DFT results

crystal & space group & observed & method & remark & formation energy [eV atom⁻¹] \\
\hline
Au$_{2}$AgSn$_{4}$ & R$\bar{3}$m, rhombohedral & - & HSE06 & doubtful: it includes the strain energy of another functional's geometry & -0.05 \\
Al$_{2}$O$_{3}$ & P2$_{1}$/c, monoclinic & Al2O3 (phase not stated): formation enthalpy -1676 kJ/mol (298.15 K) & mBEEF & doubtful: it includes the strain energy of another functional's geometry & -3.26 \\
VCl$_{2}$I & Cmcm, orthorhombic & - & rVV10 & - & -1.24 \\
PrTeCl & P4/nmm & - & PET-OMat-S (machine-learned potential) & - & -1.95 \\
Co$_{4}$NiIn$_{5}$ & P4/mmm, tetragonal & - & HSE06 & doubtful: it includes the strain energy of another functional's geometry & 0.07 \\
Ni8N & Fm-3m & - & r2SCAN & - & 0.08 \\
Pb2SeO4F2 & C2/c & - & r²SCAN+rVV10 & - & -1.60 \\
Cu4InGaAl2S8 & Amm2 & - & r2SCAN & - & -0.82 \\